First-principles data

According to r²SCAN ΔSCF, Nb on Hf's site next to interstitial N in monoclinic HfO2 (space group P21/c) (charge 0, on the O site with 3 Hf at 2.04 to 2.14 Å, atom: N with 1 O at 1.47 Å, 1 Nb at 2.02 Å and 2 Hf at 2.17 to 2.24 Å, part of the defect) (remark: such values missed their lab check) has a core-level N 1s binding-energy shift (relative to N on O's site at charge -1) of 2.81 eV, an initial-state part of the N 1s shift (relative to N on O's site at charge -1) of 2.67 eV and a final-state (screening) part of the N 1s shift (relative to N on O's site at charge -1) of 0.14 eV.